Task: estimate the WC result for Ga_C in CO4Si (P2_1) (substitution level 1/4) (remark: doubtful: it includes the strain energy of another functional's geometry).
Answer: energy of substitution -1.13 eV

Task: estimate the DFT-LDA result for the Ge2PbSn (100) surface (Pmn2_1) (film thickness 4.4 Å).
Answer: electron affinity χ 4.53 eV

Task: estimate the SevenNet-l3i5 (machine-learned potential) result for the GeO4Sn (010) surface (Cmmm) (film thickness 9.8 Å).
Answer: E_surf 1.00 J m-2

Task: estimate the GGA-PBEsol result for a neutral Ga vacancy (site 4 of 5) in Ga5Al2As7 (Cm) (42-atom cell, from the pure elements).
Answer: defect formation enthalpy ΔH_f 3.24 eV

Q: What does PBE+D3(BJ) give for a two-dimensional structure of 1T-titanium(IV) selenide (number of layers: 4)?
A: The cleaving energy is 0.62 J m-2.

Task: estimate the GGA-PBE result for neutral V_Mg in Mg3O4Zn (Pm-3m) (32 atoms/cell) (remark: doubtful: the moment doesn't fit the electron count, so bands are partly filled on this k-mesh).
Answer: total spin magnetic moment of the cell 0.972 μB and largest local magnetic moment (spin contribution) 0.068 μB

Q: What does AM05 give for a neutral Zr-on-Hf antisite (site 3 of 3) in ZrHf3O8 (Pmmm) (24-atom cell, from the pure elements)?
A: The defect formation enthalpy ΔH_f is 0.33 eV.

Task: estimate the GGA-PBE result for the Al3Ni2 (10-11) surface (R-3m) (film thickness 9.5 Å).
Answer: electronic density of states near the Fermi level (within about 0.2 eV) 0.584 states/eV per atom

Q: What does GGA-PBEsol give for a sheet of Nb3MoS8 (R3m) (2 layers)?
A: The vacuum work function is 6.25 eV.

Task: estimate the HSE06@PBE result for C2GaNb (P6_3mc).
Answer: calculated energy band gap 1.11 eV

Task: estimate the r2SCAN meta-GGA result for Cd_Ga in indium gallium zinc oxide (InGaZnO4) (R3m) (substitution level 1/4).
Answer: energy of substitution 4.06 eV

Q: What does DFT-LDA give for anti-NiAs-type niobium(III) nitride?
A: The electronic density of states near the Fermi level (within about 0.4 eV) is 0.206 states/eV per atom.

Q: What does AM05 give for Ge4TiV (F222)?
A: The electronic density of states near the Fermi level (within about 0.4 eV) is 0.477 states/eV per atom.

Task: estimate the rSCAN result for Zn_Ni in CoNi3Si8 (Pm-3m) (substitution level 1/6).
Answer: electronic density of states near the Fermi level (within about 0.4 eV) 0.246 states/eV per atom

Q: What does r2SCAN+D3(BJ) give for a neutral Mg vacancy in KMgScN2 (P-4m2) (40-atom cell, from the pure elements)?
A: The defect formation enthalpy ΔH_f is 4.81 eV.

Q: What does r2SCAN+rVV10 give for neutral Se_i in MoSe4W (C2/m) (24 atoms/cell) (remark: doubtful: the cells may differ in a second way, such as a distortion that only some of them made, so their differences needn't come from the stated change)?
A: The largest displacement magnitude among host-lattice atoms is 1.009 Å.